Relaxed structures from a DFT study of an ordered monolayer of the phosphonic acid C8H19O3P (R-PO(OH)2 → RPO3H* + ½ H2, R = octyl) on bare Cu(111)

They can include metastable forms, forms that only their symmetry keeps from distorting, and reference structures, such as a clean host or a free molecule. Many lattices were held, and may come from another functional. Learned potentials proposed many of the starting structures, and made any amorphous part.

A slab (16 C, 28 Cu, 36 H, 6 O and 2 P atoms), relaxed in rev-vdW-DF2 with the first 14 atoms held:
88
Lattice="-6.2938 6.5407 0 -3.7763 -2.1802 0 0 0 42" pbc="T T F"
Cu -3.776 -0.727 1
Cu -1.259 -0.727 1
Cu -5.035 1.453 1
Cu -2.518 1.453 1
Cu -8.811 3.634 1
Cu -6.294 3.634 1
Cu -3.776 3.634 1
Cu -2.518 -1.453 3.055
Cu -6.294 0.727 3.055
Cu -3.776 0.727 3.055
Cu -1.259 0.727 3.055
Cu -7.553 2.907 3.055
Cu -5.035 2.907 3.055
Cu -6.294 5.087 3.055
Cu -5.026 -0.005 5.136
Cu -2.52 -0.023 5.146
Cu -6.293 2.153 5.183
Cu -3.795 2.193 5.155
Cu -10.056 4.348 5.159
Cu -7.539 4.366 5.158
Cu -5.013 4.373 5.158
Cu -2.548 1.436 7.123
Cu -3.781 -0.724 7.227
Cu -1.241 -0.71 7.234
Cu -8.742 3.646 7.246
Cu -6.251 3.646 7.164
Cu -5.044 1.409 7.262
Cu -3.767 3.63 7.297
O -0.877 0.437 9.003
O -4.234 3.608 9.244
O -8.528 4.126 9.246
O -4.896 1.135 9.279
H -5.884 0.221 10.029
P -9.886 4.244 9.985
H -7.345 4.595 9.976
P -4.3 2.328 10.071
O -6.586 5.036 10.54
O -2.851 1.943 10.58
H -3.052 -0.269 11.061
H -6.3 2.742 11.223
C -3.272 -1.283 11.439
C -5.284 2.492 11.567
H -8.609 4.873 11.837
H -5.343 1.485 12.017
H -4.601 4.479 12.107
H -1.503 1.284 12.175
C -4.313 -1.251 12.561
C -4.791 3.509 12.598
H -0.706 -0.093 12.944
H -3.827 3.17 13.021
H -3.568 0.648 13.287
H -6.757 4.071 13.27
C -3.849 -0.339 13.702
C -5.816 3.696 13.717
H -2.921 -0.747 14.149
H -6.06 2.712 14.16
H -5.828 0.252 14.34
H -8.874 3.448 14.381
C -4.898 -0.144 14.795
C -5.364 4.648 14.822
H -1.395 1.056 15.23
H -4.433 4.262 15.281
H -7.346 5.243 15.444
H -4.166 1.778 15.464
C -4.44 0.801 15.905
C -6.421 4.847 15.907
H -6.697 3.863 16.332
H -3.509 0.406 16.358
H -6.412 1.409 16.556
H -9.475 4.582 16.613
C -5.479 1.014 17.005
C -5.982 5.779 17.035
H -5.749 0.039 17.449
H -8.839 3.197 17.505
H -1.669 -0.15 17.635
H -4.765 2.944 17.659
C -5.009 1.963 18.107
C -7.053 5.975 18.108
H -4.061 1.584 18.531
H -7.347 4.989 18.51
H -6.984 2.54 18.839
H -3.816 -0.836 18.891
C -6.028 2.151 19.229
C -4.097 -1.838 19.256
H -6.244 1.195 19.734
H -9.514 4.284 19.78
H -1.124 0.468 19.999
H -5.664 2.859 19.99
